{"compound": "InGa3", "space_group": "I4/mmm", "system": "(100) surface, 10.2 Å film", "method": "HISS", "theoretical band gap [eV]": 0.0}
{"compound": "In2AgAuNi", "space_group": "P3m1", "system": "(11-20) facet, 4.4 Å thin film", "method": "HISS", "theoretical band gap [eV]": 0.0}
{"compound": "Ca3Ir2Ge4", "space_group": "C2/m", "system": "(010) surface, 4.3 Å film", "method": "optB88-vdW", "theoretical band gap [eV]": 0.0}
{"compound": "Sn3Ge2Si", "space_group": "I-4m2", "system": "(100) facet, d_slab = 4.3 Å, hydrogen termination", "method": "HSE06", "theoretical band gap [eV]": 2.3}
{"compound": "SnSrRb2Te4", "space_group": "I-42m", "system": "(001) facet, 19.9 Å thin film", "method": "r2SCAN", "theoretical band gap [eV]": 1.3}
{"compound": "Sn6Cu3Co", "space_group": "P2_1/c", "system": "(001) facet, 13.7 Å thin film", "method": "HSE06", "theoretical band gap [eV]": 0.0}
{"compound": "K2ZrCl4Br2", "space_group": "I4/m", "method": "HSE06", "theoretical band gap [eV]": 4.6}
{"compound": "AlZn2AgSe4", "space_group": "I-42m", "system": "(100) facet, 14.4 Å thin film", "method": "PBEsol+D3(BJ)", "theoretical band gap [eV]": 0.8}
{"compound": "Ga4SbP3", "space_group": "P63mc", "method": "HSE06", "theoretical band gap [eV]": 1.3}
{"compound": "Au2BaF12", "space_group": "P-4m2", "method": "HSE06+D3", "theoretical band gap [eV]": 4.1}
{"compound": "Rh2AgSn4", "space_group": "R-3m", "system": "(10-11) surface, 3.6 Å film", "method": "r2SCAN", "theoretical band gap [eV]": 0.0}
{"compound": "Gd2CoAl4Ge2", "space_group": "I4/mmm", "system": "(001) surface, 9.7 Å film", "method": "r2SCAN", "theoretical band gap [eV]": 0.0}